Calculated properties

Calculations on the (11-20) surface of La2ZnCrO6 [R-3] (5.5 Å film) with r2SCAN meta-GGA yield a magnetic moment of 0.20 μB per atom.
Calculations on a Pt atom occupying a Li lattice site (Pt(Li)) in orthorhombic NaLi2AsO4 [Pmn2_1, no. 31] (Pt doping level: 25%) with SCAN (remark: doubtful) yield a net magnetic moment of the simulation cell (spin only) of 0.200 μB and a largest single-site spin moment (m_max) of 0.141 μB.
With AM05, we obtain for orthorhombic Be2In4SiGeN8 [Amm2, no. 38] a directionally averaged hole effective mass (harmonic mean) of 0.351 mₑ.
Calculations on a Tl atom occupying an Al lattice site (Tl(Al)) in tetragonal Ca2Ni3AlSi4 [P-4m2, no. 115] (1 out of 4) with DFT-LDA yield an average DOS within approximately ±0.4 eV of the Fermi level of 0.404 states/eV per atom.
Calculations on tetragonal LaAg2Sn2 [I4/mmm, no. 139] with r2SCAN meta-GGA yield a unit-cell parameter a of 4.565 Å, a unit-cell parameter c of 11.85 Å, a ρ_calc of 7.963 g/cm^3, a mean nearest-neighbour distance of 2.919 Å and a closest atom–atom distance of 2.770 Å.
Calculations on the orthorhombic HfNb2TiO8(010) surface [Imm2, no. 44] (10.1 Å thick) with DFT (PBEsol) (remark: doubtful: a label or description may not fit the structure that was computed) yield a work function of 4.34 eV.
With MS-B86bl, we obtain for a Cu atom occupying a Mg lattice site (Cu(Mg)) (site 1 of 3) in monoclinic Mg3Sc2SiO8 [Cm, no. 8] (1 out of 6) (remark: doubtful) a calculated width of the largest electronic gap close to EF of 1.866 eV.
Calculations on a Zn atom occupying an Al lattice site (Zn(Al)) (site 1 of 3) in monoclinic GaAl3N2As2 [Pm, no. 6] (1 out of 12) with MACE-MPA-0 (machine-learned potential) yield a substitutional energy of 1.19 eV.
With r2SCAN meta-GGA, we obtain for a (11-20)-oriented film of BaLaAu4 (around 7 Å in thickness, indices relative to the ordered structure's axes, outermost Au exchanged for Pt) (remark: doubtful) an average DOS within approximately ±0.2 eV of the Fermi level of 0.363 states/eV per atom.
With OFR2, we obtain for tetragonal Sc3PdGa2 [P4/mmm, no. 123] an atomic volume of 18.1 Å³ per atom.
With DFT (PBEsol), we obtain for the tetragonal Ru2CuAl3(101) surface [P4/mmm, no. 123] (11.4 Å thick) a calculated bandgap of 0.00 eV.
With DFT (PBEsol), we obtain for a neutral In vacancy (site 3 of 3) in In3Al3PAs5 [P1] (36-atom cell, from the pure elements) an E_f of 3.20 eV.
With EV93, we obtain for the (001) surface of Y2Pt6Al [C2/m] (6.0 Å film) a work function of 3.94 eV.
Calculations on a neutral H vacancy defect (Vac(H)) (site 1 of 3) in monoclinic KH3O2 [P2_1/c, no. 14] (24 atoms per supercell) with DFT-LDA yield a calculated occupied-unoccupied gap of 1.152 eV.
With DFT (PBEsol), we obtain for Pb substituting for Ir in B2 IrAl [Pm-3m] (1 in 16) an average DOS within approximately ±0.4 eV of the Fermi level of 0.352 states/eV per atom.
Calculations on a neutral Se interstitial (Se(i)) in monoclinic Cd3Zn2SSe4 [Cm, no. 8] (30 atoms per supercell) with DD-PBE0 yield a calculated width of the largest electronic gap close to EF of 1.320 eV and a calculated occupied-unoccupied gap of 1.320 eV.
With r2SCAN meta-GGA, we obtain for Ti8FeCo7 [Cmmm] (middle pair) a minimum distance between the two iron atoms of 4.224 Å.
With r2SCAN meta-GGA, we obtain for Sc8Al3InSe4 [R-3m] a formation energy per atom of -1.06 eV atom⁻¹.
With DFT (PBEsol), we obtain for tetragonal TiPd2Zn3 [P4mm, no. 99] (remark: without LO-TO splitting) an ω_max(Γ) of 249 cm-1.
With HSE06 hybrid DFT, we obtain for the (10-10) surface of Mg3Y3IrZn2 [P-62m] (6.2 Å film) a work function of 2.98 eV.
With r2SCAN+SOC, we obtain for the orthorhombic Sc2SiSe(001) surface [Cmcm, no. 63] (5.6 Å thick) an average DOS within approximately ±0.2 eV of the Fermi level of 0.678 states/eV per atom.
Calculations on neutral antisite Si on the Rh sublattice (Si(Rh)) in rhombohedral Zr2Rh3Si [R-3m, no. 166] (24 atoms per supercell) with HISS yield an average DOS within approximately ±0.4 eV of the Fermi level of 0.440 states/eV per atom.
Calculations on Na substituting for Zn in LiNbO3-type ZnGeO3 [R3c] (1 in 8) with r2SCAN meta-GGA (remark: doubtful: the moment doesn't fit the electron count, so bands are partly filled on this k-mesh) yield a net magnetic moment of the simulation cell (spin only) of 0.838 μB and a largest single-site spin moment (m_max) of 0.060 μB.
Calculations on the (100) surface of ZnAlNO [Pca21] (5.5 Å film) with DFT-LDA yield a calculated Eg (direct) of 2.116 eV.